{"compound": "orthorhombic GaPdMg(010) surface", "space_group": "Pnma", "system": "6.3 Å thick", "method": "HSE06", "theoretical band gap [eV]": 0.00}
{"compound": "Cd4HgS4Se", "space_group": "Imm2", "system": "(100) surface, 8.3 Å film", "method": "TM", "ionization energy [eV]": 5.74}
{"compound": "infinite-layer CuSrO2", "system": "La_Sr center, 1 out of 8", "method": "PBEsol+DMFT", "largest lasting moment of a d shell in the paramagnet [μB]": 0.099, "largest instantaneous moment of a d shell [μB]": 0.683}
{"compound": "monoclinic Ga4NP2As(010) surface", "space_group": "Cm", "system": "9.3 Å thick", "method": "HSE12", "ionization energy [eV]": 5.92}